We ran rev-vdW-DF2 on hcp Mg (remark: the same as without the splitting, since it has no polar mode) and found that its highest zone-center phonon frequency with LO-TO splitting is 243 1/cm.
When RbTiO(AsO4) (Pna2_1) is calculated with r²SCAN0, the calculated VBM–CBM gap is 6.1 eV.
When rocksalt PbSe (Fm-3m) is calculated with r²SCAN, the cell length a is 6.177 Å. In experiments on it, a = 6.13 Å (cubic).
We ran revPBE on rock-salt RbF (Fm-3m) and found that its highest zone-center phonon frequency with LO-TO splitting is 236 1/cm and its LO phonon frequency at Γ is 236 1/cm. In the lab, it shows a zone-centre LO phonon of 286 cm⁻¹ (infrared reflectivity oscillator fit).
We ran r²SCAN+rVV10 on rocksalt PrAs and found that its formation energy from the elements is -1.8 eV atom⁻¹. Measurements on it find a formation enthalpy of -73.4 kcal/mol (NaCl structure).
We ran PBE0 on Co2FeSi (Fm-3m) and found that its magnetic moment per atom is 1.5 μB/atom. When it is measured, the saturation moment per atom is 1.5 μB (L2_1, ordered bulk samples).
We ran rev-vdW-DF2 on CaZn2 (Imma) and found that its bulk modulus B0 is 47 GPa.
We ran LDA on Pb (Fm-3m) and found that its shear modulus of a randomly oriented polycrystal is 13.1 GPa, its aggregate Young's modulus is 36.3 GPa, its ν (polycrystalline) is 0.384, its stiffness matrix element C11 is 61.1 GPa, its stiffness matrix element C12 is 48.0 GPa and its stiffness matrix element C13 is 48.0 GPa. Experimentally, it has a shear modulus of 5.5 GPa (typical value), a Young's modulus of 16 GPa (fcc, 298 K), a Poisson's ratio of 0.44 (fcc), a C11 of 48.3 GPa (single crystal, 293 K, flexural and torsional vibration) and a C12 of 42.3 GPa (fcc, 298 K).